diamond(111), with one H on each top C atom, after adsorbing 2.3 H per nm², 0.88 nm² slab cell / HSE06//r2SCAN+rVV10 (remark: a rebuilt layer, which a real surface needn't reach; r2SCAN+rVV10 missed its lab check on level shifts) / highest occupied level of the slab's upper half (relative to vacuum): -4.19 eV / lowest unoccupied level of the slab's upper half (relative to vacuum): -0.72 eV